Calculated properties

Compound; System; Functional; Remark; ΔE_rxn for the bare film reacting with NH₃ to release H₂O, per 3 O exchanged for 2 N (negative = exothermic) [eV]
slab model of the tetragonal Hf₀.₅Zr₀.₅O₂ (112) surface (P42/nmc, free-standing, 8 cation layers); indexed on a 3.6 × 3.6 × 5.2 Å cell, Hf and Zr in alternate planes, with 1 × (3 O replaced by 2 N) on each face per 37 Å² cell; one-shot HSE06 on r2SCAN+rVV10 orbitals and geometries; "not checked against measurements; it may have no barrier to the lower form; rough, as the bare film leaves this phase; only metastable"; 4.390
slab model of the tetragonal HfO₂ (100) surface (P42/nmc, free-standing, 8 cation layers); indexed on a 3.6 × 3.6 × 5.2 Å cell, with 1 × (3 O replaced by 2 N) on each face per 37 Å² cell; PBEsol on r2SCAN+rVV10 geometries; "not checked against measurements; it may have no barrier to the lower form; rough, as the bare film leaves this phase; only metastable"; 4.637